DFT results

We ran r2SCAN+rVV10 on HfNiAs2 (Pnma) and found that its magnetic moment is 0.00 μB per atom.
We ran r²SCAN on Cu4Si3 (R-3m) and found that its E_form is 0.11 eV per atom.
When TaIr (Cmcm) is calculated with r2SCAN+rVV10, the density is 19.06 g/cm^3, the cohesive energy (E_coh) is 8.61 eV per atom and the electronic DOS g(EF) is 0.513 per eV per atom.
When PaFe2 (Fd-3m) is calculated with r²SCAN, the K0 is 129 GPa.
When Ti4GaB6 (Cmmm) is calculated with GGA-PBEsol, the magnetic moment is 0.00 μB per atom.
When LaCu3O2(CO3) (P-1) is calculated with r2SCAN+rVV10, the magnetic moment is 0.00 μB per atom.
When Hf6GaSb (Pm-3) is calculated with r²SCAN, the magnetic moment is 0.00 μB per atom.
We ran r2SCAN+rVV10 on Bi2IrO7 (C2/m) and found that its average volume per atom is 13.5 Å^3/atom.
When Ba2Zn4Mn2As2Te5 (P-3m1) is calculated with HSE, the calculated energy band gap is 0.00 eV.
We ran r²SCAN on Nb2V5MnSiB4 (Imm2) (NSP calculation) and found that its E_form is -0.54 eV per atom.
When Al3C2 (P-3m1) is calculated with r²SCAN, the E_form is 0.14 eV per atom.
When CaCu3HfTc3O12 (R-3) is calculated with HSE, the magnetic moment is 0.30 μB per atom.
When Nb5MoBiSb (Pmm2) is calculated with r²SCAN, the E_form is -0.15 eV per atom.
We ran HSE on PdOs2O6 (Immm) and found that its calculated min. direct gap is 0.95 eV.
When ScVN2 (R-3m) is calculated with r²SCAN, the E_form is -1.69 eV per atom.
When MgVCrCuZnSn (P4/mmm) is calculated with r²SCAN, the E_form is 0.01 eV per atom.
We ran r²SCAN on Hf3In2Ga (P21) and found that its E_form is -0.33 eV per atom.
We ran r2SCAN+rVV10 on ordered Hg0.5Zn0.5S (I-42d) and found that its shear modulus μ is 23 GPa and its elastic modulus is 62 GPa.
We ran r²SCAN on Mg3VO4 (P63/mmc) and found that its density is 4.14 g/cm^3, its E_hull (compound itself excluded from the hull) is 14 meV/atom and its cohesive energy (E_coh) is 5.43 eV per atom.
When Sc6Fe16Si7 (I4/mmm) is calculated with r²SCAN, the magnetic moment is 0.00 μB per atom.
We ran r²SCAN on the (311) facet of full-Heusler Fe2TiGe (Fm-3m) (NSP calculation) and found that its γ_surf is 3.11 J/m^2.
We ran r²SCAN on Nb3N4 (P63/m) and found that its E_form is -1.17 eV per atom.
When FeNi2 (Immm) is calculated with r²SCAN, the magnetization μ_0M (r2SCAN) is 1.48 T, the μ0H_a (r2SCAN, self-consistent) is 1.4 T, the theoretical maximum BH product from self-consistent r2SCAN calculations is 435 kJ/m³ and the magnetic hardness parameter κ (self-consistent r2SCAN) is 0.70.
When WMo6Re2C9 (P-6m2) is calculated with r²SCAN, the E_form is -0.07 eV per atom.